Computed values

Crystal, Case, Functional, Remark, Activation energy from the adsorbed state [eV], ΔE‡ relative to the separated reactants [eV]
"methylated amorphous SiO2 (a model of SiOCH), with 2.8 Si-CH3 and 1.4 OH per nm²", "reaction nPrCOOH → C4H7O2* + H* (by O-H scission, opening one of the surface's Si-O bonds; nPrCOOH = butanoic acid), 1.45 nm² cell", r2SCAN+rVV10, this method missed its lab check on barriers; one patch of a glass that a learned potential made; the slab may have a lower form, 1.67, 0.71